First-principles data

When the reaction Mo(CH2CHCH2)Cp(CO)2* → MoCp(CO)2* + CH2CHCH2* on Mo(110) is calculated with rev-vdW-DF2 (remark: this method puts whole depositions too far uphill), the surface reaction energy ΔE, each adsorbate in its own cell is -1.34 eV. We ran r2SCAN+rVV10//rev-vdW-DF2 on the H-transfer step from adsorbed CH2C(O)CHCHCHCH to the Rh(111) surface, CH2C(O)CHCHCHCH* → CH2C(O)CHCCHCH* + H* (remark: not checked against measurements; the slab's lower magnetic state isn't used) and found that its surface reaction energy ΔE, each adsorbate in its own cell is -0.19 eV. When CHC(a) → C2(a) + H(a) on the Si-terminated (10-12) face of NbSi2 is calculated with r2SCAN+rVV10//rev-vdW-DF2 (remark: not checked against measurements), the surface reaction energy ΔE, each adsorbate in its own cell is 0.72 eV. When the reaction Co(Cp)* → Co* + (Cp)* on Co/Si-terminated CoSi(100) is calculated with r2SCAN+rVV10//rev-vdW-DF2 (remark: this method puts whole depositions too far uphill; the energy of spin polarization is rev-vdW-DF2's; the slab's lower magnetic state isn't used), the surface reaction energy ΔE, each adsorbate in its own cell is 1.93 eV. When the etch step *NbF4 + *F → NbF5(g) (the Nb is an adatom, and takes F from the terrace) on Nb(110) + 7.3 F nm⁻² (terrace) (surface unit cell of 1.23 nm²) is calculated with rev-vdW-DF2//r2SCAN+rVV10 (remark: not checked against measurements), the reaction energy including product desorption is 3.08 eV, the ΔE_rxn before desorption of the products is 0.68 eV, the desorption energy (E_des) of the gas-phase product is 2.41 eV, the ΔE_reaction (product adsorbed, most stable form found) is 0.55 eV and the negative of the adsorption energy of the gaseous product in its most stable adsorbed form found is 2.53 eV. We ran optB88-vdW//r2SCAN+rVV10 on the reaction [C5H7O2]* + Ru(dmbd)(CO)3 → [C5H7O2]Ru(dmbd)(CO)2* + CO (Ru(dmbd)(CO)3 = tricarbonyl(2,3-dimethylbutadiene)ruthenium) at a full inhibitor layer of acetylacetone (enol) (bound by Hacac → C5H7O2* + ½ H2; 2.5 per nm²), less one molecule per cell, on bare Ru(0001) surface (1.57 nm² surface unit cell) (remark: not checked against measurements; other bonds change too) and found that its ΔE, separated reactants → separated products is 0.51 eV. We ran rev-vdW-DF2 on Mo(NH)(PF3)2* → Mo(PF3)2* + NH* on the Mo/N-terminated β-Mo2N(001) surface (remark: this method puts whole depositions too far uphill) and found that its surface reaction energy ΔE, each adsorbate in its own cell is -0.08 eV. When the etch step (*O)(*Si)(*SiH)SiH + H(g) → (*O)(*Si)SiH2 + *SiH• (H• breaking the Si-Si dimer bond; O inserted in one of its back bonds) on Si(100)-(2×1), with one H on each dimer atom (1.18 nm² cell) is calculated with ωB97M-V//r2SCAN+rVV10 with a CCSD(T) cluster correction (remark: not checked against measurements), the product energy with respect to the separated reactants is -1.37 eV. When the reaction CH2NH2* → CHNH2* + H* on Si-terminated C54-TiSi2(111) is calculated with optB88-vdW//rev-vdW-DF2 (remark: not checked against measurements), the surface reaction energy ΔE, each adsorbate in its own cell is 0.30 eV. When the reaction SiHBr2* → SiBr2* + H* on Si-terminated tetragonal WSi2(112) is calculated with optB88-vdW//rev-vdW-DF2 (remark: not checked against measurements), the surface reaction energy ΔE, each adsorbate in its own cell is -0.29 eV. When the reaction SiPh(OMe)3 → SiPh(OMe)2* + OMe* (SiPh(OMe)3 = trimethoxy(phenyl)silane) on bare Cu(111) surface (1.48 nm² surface unit cell) is calculated with RPBE//r2SCAN+rVV10 (remark: not checked against measurements), the reaction energy to the adsorbed products, relative to the separated reactants is 2.48 eV. When the reaction B (adatom) + Si (top layer) → B (top layer) + Si (adatom) (an adatom's exchange into the top layer) on bare Si0.5Ge0.5(001)-2×1 surface, epitaxially strained to silicon (−2.0%) (surface cell area 2.36 nm²) is calculated with r2SCAN+rVV10 (remark: not checked against measurements; one random arrangement of the alloy), the ΔE_rxn is -0.36 eV and the ΔEr to the product at the lowest-energy site found is -0.56 eV. We ran optB88-vdW//r2SCAN+rVV10 on the reaction N-H* + BuCHCH2 → N-(BuCHCH2·H)* (BuCHCH2 = 1-hexene) on amorphous Si3N4 with surface densities of 4.3 NH2 and 4.3 NH per nm² (1.16 nm² surface unit cell) (remark: not checked against measurements; its edge-sharing tetrahedra may be unusually reactive; one patch of a glass that a learned potential made; the slab has a lower form) and found that its reaction energy to the adsorbed products, relative to the separated reactants is -1.10 eV. We ran r2SCAN on r2SCAN+rVV10 geometries on the reaction Si-N + H2O → Si-OH + H-N of one molecule with one Si-N bond in hydrogenated amorphous silicon carbonitride (SiCN:H) with 21% H (modelled as Si46N32C26H28) (at one 1.79 Å bond picked as typical, with the attacked Si bonded to 4 N, and the leaving N to 3 Si at angles of 115° and 124° to the bond) (remark: the same calculation in r2SCAN+rVV10 missed its lab check on reaction energies; the glass is a bond-switching model; this glass's gap and easiest reactions may be those of defects) and found that its overall reaction energy from the free gas molecule and guest-free glass to the product (negative if downhill) is 1.63 eV. We ran rev-vdW-DF2//r2SCAN+rVV10 on the reaction H* + H* → H2(g) (recombinative desorption) at two bonded surface atoms (Ga-H and As-H) on otherwise uncovered (110) surface of GaAs (surface cell area 1.35 nm²) (remark: not checked against measurements) and found that its ΔE_rxn (separated products) is 0.00 eV, its energy of reaction to the adsorbed products (desorption not included) is -0.05 eV and its E_des of the gaseous product is 0.05 eV. We ran rev-vdW-DF2//r2SCAN+rVV10 on the reaction Ru(chd)(CO)3 → Ru(chd)(CO)2* + CO* (Ru(chd)(CO)3 = tricarbonyl(1,3-cyclohexadiene)ruthenium) at a full inhibitor layer of acetic acid (bound by AcOH → C2H3O2* + ½ H2; 5.6 per nm²), less one molecule per cell, on bare TiN(100) (1.78 nm² cell) (remark: not checked against measurements; its electronic state is in doubt) and found that its reaction energy to the adsorbed products, relative to the separated reactants is -0.04 eV. When the dissociation of adsorbed C2 into 2 C adatoms on Si-terminated Mo3Si(110) is calculated with rev-vdW-DF2 (remark: not checked against measurements), the surface reaction energy ΔE, each adsorbate in its own cell is 1.40 eV. We ran r2SCAN+rVV10//rev-vdW-DF2 on the elementary step Ir(CH2CHCCH2)* + * → Ir* + CH2CHCCH2* on Ir(111) (remark: this method puts whole depositions too far uphill) and found that its surface reaction energy ΔE, each adsorbate in its own cell is -0.09 eV. When the reaction [C4H10O3P]* + Mo(cht)(CO)3 → [C4H10O3P]Mo(cht)(CO)2* + CO (Mo(cht)(CO)3 = tricarbonyl(cycloheptatriene)molybdenum) at a full inhibitor layer of butylphosphonic acid (bound by BuPO3H2 + OH* → PC4H10O3* + H2O; 5.4 per nm²), less one molecule per cell, on amorphous Al2O3 surface with an OH density of 7.2 nm⁻² (1.11 nm² surface unit cell) is calculated with optB88-vdW//r2SCAN+rVV10 (remark: not checked against measurements; one patch of a glass that a learned potential made; the reference layer relaxed to a lower form; the slab has a lower form), the reaction energy to the adsorbed products, relative to the separated reactants is 1.15 eV. When the reaction RuCl2(CO)3* + Si* → RuCl(CO)3* + SiCl* on Ru/Si-terminated CsCl-type RuSi(110) is calculated with r2SCAN+rVV10//rev-vdW-DF2 (remark: this method puts whole depositions too far uphill), the surface reaction energy ΔE, each adsorbate in its own cell is -1.03 eV. When Al/Ir-terminated IrAl(110): Al(Me-amd)(C2H5)* -> Al(C2H5)* + Me-amd* (Me-amd: N,N'-dimethylacetamidinate) is calculated with RPBE//rev-vdW-DF2 (remark: this method puts whole depositions too far uphill), the surface reaction energy ΔE, each adsorbate in its own cell is -0.34 eV. When the reaction B-O + H2 → B-H + H-O of one molecule with one B-O bond in Si28B6P4O75 glass (a borophosphosilicate with Si, B and P in the atomic proportions 14:3:2) (attack at B 3-fold coordinated by O, leaving O linked to 1 B and 1 Si with a 149° bond angle, one 1.36 Å bond chosen for low product energy) is calculated with r2SCAN+rVV10 (remark: this method missed its lab check on reaction energies; the glass is a bond-switching model; other bonds change too), the overall reaction energy from the free gas molecule and guest-free glass to the product (negative if downhill) is 0.38 eV. We ran r2SCAN+rVV10 on the reaction P (second layer) + Ge (top layer) → P (top layer) + Ge (second layer) (direct exchange between the top two layers; the two bonded atoms swap places directly, with no adatom or vacancy to help) on clean Ge(001)-2×1 (2.56 nm² cell) (remark: not checked against measurements) and found that its ΔE_rxn is -0.26 eV and its ΔEr to the product at the lowest-energy site found is -0.32 eV. We ran optB88-vdW//rev-vdW-DF2 on the H-transfer step from adsorbed CHOH to the Pt(111) surface, CHOH* → HCO* + H* (remark: not checked against measurements) and found that its surface reaction energy ΔE, each adsorbate in its own cell is -0.08 eV.